Calculated properties

* YFeSi (space group No. 129), (1 0 0) surface plane, 12.0 Å thin film: rev-vdW-DF2 total magnetic moment per atom 0.21 μB per atom